- elpasolite Cs2NaBiF6 (space group Fm-3m), (100) surface, ending in Cs2F2 over NaBiF4, from the bulk band edges: HSE electron affinity -0.27 eV
- pyrochlore Lu$_{2}$Ti$_{2}$O$_{7}$, (100)-oriented surface, outermost layer half a plane of Lu$_{2}$Ti$_{2}$, subsurface O, from the bulk band edges: r²SCAN electron affinity 0.16 eV
- Sr$_{2}$CaTeO$_{6}$ (space group P2$_{1}$/c), (010)-oriented surface, outermost layer O, subsurface O and SrO, from the bulk band edges: r²SCAN electron affinity 2.13 eV
- KLi$_{2}$BO$_{3}$ (space group Pnma), (100)-oriented surface, outermost layer K, subsurface O, from the bulk band edges: r²SCAN electron affinity -0.34 eV
- Bi2O3 (space group P-421c), (101) surface, ending in Bi over O, from the bulk band edges: r²SCAN electron affinity 3.08 eV
- AgCuCdSiTe$_{4}$ (space group I-4), (103)-oriented surface, outermost layer Ag, subsurface Te, from the bulk band edges: HSE electron affinity 4.09 eV
- In$_{4}$(P$_{2}$S$_{6}$)$_{3}$ (space group P2$_{1}$/c), (100)-oriented surface, outermost layer 9 S, subsurface 3 P, from the bulk band edges: HSE electron affinity 4.31 eV
- Ba$_{2}$InSn (space group P2$_{1}$/m), (100)-oriented surface, outermost layer In, subsurface Ba, from the bulk band edges: HSE electron affinity 2.86 eV